DFT results

tetragonal Nb3Al2(110) in I4/mmm by DFT-r2SCAN → work function 4.75 eV